Simulation summary

Q: What does LDA on r²SCAN+rVV10 geometries give for a free-standing ZrO2 slab (parent phase: tetragonal P42/nmc, orientation: (101), cation layers: 6) (orientation given for a 3.6 × 3.6 × 5.2 Å bulk cell, uncapped, samarium doping in the outermost cation plane, 2 Sm in place of Zr with 1 oxygen vacancy per 45 Å² cell) (remark: the same calculation in r2SCAN+rVV10 missed its lab check; the doped film is only metastable with the dopants in the middle)?
A: The ΔE_seg from the slab center, negative if favorable is -0.560 eV per Sm.